1. SnNiLa3 in P6_3/mmc: DFT-r2SCAN density of states within about 0.4 eV of the Fermi level 1.011 states/eV per atom
2. Al8Cr in I4/mmm, H(i)^{0}, supercell size: 27 atoms: WC density of states within about 0.4 eV of the Fermi level 0.508 states/eV per atom, spin polarisation near the Fermi level -2.50 %, net spin moment of the cell 7.669 μB, largest spin moment on one atom 2.212 μB
3. GaZnAg3Mg in P2_1/m: HISS density of states within about 0.4 eV of the Fermi level 0.234 states/eV per atom
4. Cu3CoTi4 in P4mm, Mg(Ti) (site 1 of 3), 1/16 substitution: DFT-PBEsol density of states within about 0.4 eV of the Fermi level 0.954 states/eV per atom, spin polarisation near the Fermi level -4.56 %, net spin moment of the cell 0.900 μB, largest spin moment on one atom 0.292 μB
5. Pt2MoSi3 in Pmc2_1: vdW-DF3-opt1 density of states within about 0.4 eV of the Fermi level 0.215 states/eV per atom
6. RuO2 in P4_2/mnm, P(Ru), 1/8 substitution: r²SCAN-L density of states within about 0.4 eV of the Fermi level 0.630 states/eV per atom
7. Ti2ZrN3 in P-3m1, O(N) (site 4 of 4), 1/24 substitution: DFT-r2SCAN density of states within about 0.4 eV of the Fermi level 0.377 states/eV per atom
8. Ta4W3 in I4/mmm: DFT-r2SCAN density of states within about 0.4 eV of the Fermi level 0.812 states/eV per atom